{"formula": "Mn-Fe-Pt-Co compound MnFePtCo5", "sg": "Pmmm", "case": "+2% uniaxial strain along [010]", "xc": "GGA-PBE", "longest distance from Pt to its first shell of neighbours [Å]": 2.616, "mean transverse strain [%]": -0.648}
{"formula": "HfPtSe4 (hafnium platinum selenide)", "sg": "C2/m", "case": "-1.6% biaxial strain in the (100) plane", "xc": "r2SCAN+D3(BJ)", "longest distance from Pt to its first shell of neighbours [Å]": 2.554, "strain normal to the (100) plane [%]": 1.246}
{"formula": "ZrPt3Se8 (zirconium platinum selenide)", "sg": "P2/m", "case": "at 2 GPa", "xc": "PBE+D3(BJ)", "longest distance from Pt to its first shell of neighbours [Å]": 2.593, "change in volume [%]": -3.841}
{"formula": "Mn-Fe-Pt-Ni compound MnFePtNi", "sg": "Pmmm", "case": "-2.4% biaxial strain in the (001) plane", "xc": "LDA", "longest distance from Pt to its first shell of neighbours [Å]": 2.563, "strain normal to the (001) plane [%]": 2.336}
{"formula": "IrPt2NiSi4 (iridium platinum nickel silicide)", "sg": "Pm", "case": "-0.5% biaxial strain in the (010) plane", "xc": "GGA-PBEsol", "longest distance from Pt to its first shell of neighbours [Å]": 2.895, "strain normal to the (010) plane [%]": 0.609}
{"formula": "FeB-type YPt", "sg": "Pnma", "xc": "r²SCAN", "longest distance from Pt to its first shell of neighbours [Å]": 3.029}
{"formula": "Co-Pt-Ni compound CoPt3Ni2", "sg": "C2/m", "case": "+0.75% biaxial strain in the (001) plane", "xc": "GGA-PBEsol", "longest distance from Pt to its first shell of neighbours [Å]": 2.694, "strain normal to the (001) plane [%]": -0.689}
{"formula": "orthorhombic PtSi", "sg": "Pnma", "case": "-1% uniaxial strain along [100]", "xc": "GGA-PBEsol", "longest distance from Pt to its first shell of neighbours [Å]": 2.905, "mean transverse strain [%]": 0.320}
{"formula": "MnPt3O8", "sg": "C2/m", "case": "-0.75% biaxial strain in the (001) plane", "xc": "GGA-PBE", "longest distance from Pt to its first shell of neighbours [Å]": 2.034, "strain normal to the (001) plane [%]": 0.909}
{"formula": "FeCoPtNi", "sg": "Pmmm", "case": "-0.8% biaxial strain in the (001) plane", "xc": "GGA-PBE", "longest distance from Pt to its first shell of neighbours [Å]": 2.616, "strain normal to the (001) plane [%]": 0.794}
{"formula": "Fe-Pt-Ni compound Fe2Pt3Ni3", "sg": "Cmmm", "xc": "GGA-PBE", "longest distance from Pt to its first shell of neighbours [Å]": 2.695}
{"formula": "Pt-Cu-Al compound PtCuAl4", "sg": "Cmmm", "case": "at 12 GPa", "xc": "r²SCAN", "longest distance from Pt to its first shell of neighbours [Å]": 2.803, "change in volume [%]": -8.053}
{"formula": "Pt4TiSi3 (platinum titanium silicide)", "sg": "Pm", "case": "-0.8% biaxial strain in the (010) plane", "xc": "GGA-PBEsol", "longest distance from Pt to its first shell of neighbours [Å]": 2.952, "strain normal to the (010) plane [%]": 1.253}
{"formula": "HfPtSi (hafnium platinum silicide)", "sg": "Pnma", "case": "+0.5% biaxial strain in the (001) plane", "xc": "GGA-PBEsol", "longest distance from Pt to its first shell of neighbours [Å]": 3.078, "strain normal to the (001) plane [%]": -0.349}
{"formula": "Sr2PtPd3As4", "sg": "Cm", "case": "-2.4% biaxial strain in the (001) plane", "xc": "GGA-PBE", "longest distance from Pt to its first shell of neighbours [Å]": 2.729, "strain normal to the (001) plane [%]": 2.458}
{"formula": "Pt2GeSi", "sg": "Pmn21", "case": "+1% biaxial strain in the (010) plane", "xc": "GGA-PBEsol", "longest distance from Pt to its first shell of neighbours [Å]": 3.017, "strain normal to the (010) plane [%]": -1.108}
{"formula": "Fe-Co-Pt-Ni compound Fe2CoPtNi4", "sg": "Pmm2", "case": "+3% uniaxial strain along [010]", "xc": "GGA-PBEsol", "longest distance from Pt to its first shell of neighbours [Å]": 2.590, "mean transverse strain [%]": -0.978}
{"formula": "Pt-Ni compound PtNi3", "sg": "Cmmm", "xc": "GGA-PBE", "longest distance from Pt to its first shell of neighbours [Å]": 2.641}
{"formula": "ZrPtSi (zirconium platinum silicide)", "sg": "Pnma", "xc": "GGA-PBEsol", "longest distance from Pt to its first shell of neighbours [Å]": 2.550}
{"formula": "Ir2PtPdSi4 (iridium platinum palladium silicide)", "sg": "Pm", "case": "-0.8% biaxial strain in the (001) plane", "xc": "r²SCAN", "longest distance from Pt to its first shell of neighbours [Å]": 3.002, "strain normal to the (001) plane [%]": 0.658}
{"formula": "PtPd3Ge4 (platinum palladium germanide)", "sg": "Pm", "case": "-3% biaxial strain in the (001) plane", "xc": "GGA-PBEsol", "longest distance from Pt to its first shell of neighbours [Å]": 3.004, "strain normal to the (001) plane [%]": 3.818}
{"formula": "Pt3Pd4NiSi8 (platinum palladium nickel silicide)", "sg": "Pm", "case": "+1.5% uniaxial strain along [100]", "xc": "LDA", "longest distance from Pt to its first shell of neighbours [Å]": 2.885, "mean transverse strain [%]": -0.491}
{"formula": "CoPtSi2 (cobalt platinum silicide)", "sg": "Pm", "case": "at 12 GPa", "xc": "GGA-PBEsol", "longest distance from Pt to its first shell of neighbours [Å]": 2.877, "change in volume [%]": -5.012}
{"formula": "Nb-Mo-Ir-Pt compound Nb2Mo4IrPt", "sg": "Pm", "case": "+1.6% uniaxial strain along [010]", "xc": "LDA", "longest distance from Pt to its first shell of neighbours [Å]": 2.839, "mean transverse strain [%]": -0.390}